{"compound": "hydrogenated amorphous silicon carbonitride (SiCN:H) with 39% H (modelled as Si36N22C28H54)", "system": "reaction Si-H + NH3 → Si-NH2 + H2 of one molecule with one Si-H bond, at one 1.49 Å bond picked for a low product, with the attacked Si bonded to 1 H, 2 N and 1 C, and the leaving H to 1 Si", "method": "PBE0-D3(BJ) on r2SCAN+rVV10 geometries", "remark": "the glass is a bond-switching model", "computed gap of the cell at Γ (before the molecule comes) [eV]": 5.67, "computed gap of the cell at Γ (with the molecule beside it, before it reacts) [eV]": 5.68, "computed gap of the cell at Γ (at the transition state) [eV]": 5.32, "computed gap of the cell at Γ (in the product) [eV]": 5.66}
{"compound": "borophosphosilicate glass with three B and two P to 14 Si (modelled as Si28B6P4O75)", "system": "reaction B-O + HF → B-F + H-O of one molecule with one B-O bond, at one 1.37 Å bond picked for a low transition state, with the attacked B bonded to 3 O, and the leaving O to 1 B and 1 Si at an angle of 127° to the bond", "method": "PBE0-D3(BJ) on r2SCAN+rVV10 geometries", "remark": "the glass is a bond-switching model", "computed gap of the cell at Γ (before the molecule comes) [eV]": 7.81, "computed gap of the cell at Γ (with the molecule beside it, before it reacts) [eV]": 7.78, "computed gap of the cell at Γ (at the transition state) [eV]": 7.79, "computed gap of the cell at Γ (in the product) [eV]": 7.80}